Within rev-vdW-DF2, the reaction Zr(CH3O)(MeCp)2(CH3)* + H* → Zr(MeCp)2(CH3)* + CH3OH* on Al-terminated D023-ZrAl3(110) (remark: the saddle is only one stage's, and another may be higher; the barrier may be too low, as DFT didn't follow the whole path; DFT didn't follow the whole path) is found to have a length of the breaking Zr-O bond in the transition state of 3.27 Å, a length of the forming O-H bond in the transition state of 0.99 Å, a transition-state imaginary-mode wavenumber with immobile slab atoms, sign dropped of 53 cm-1, a Bader charge on the adsorbate in the transition state (net) of -0.25 e and a zero-point energy correction to the forward activation energy of 0.09 eV.